DFT results

Task: estimate the linear response in r2SCAN result for TiNb4 (space group I4/m).
Answer: λ_e-ph 1.65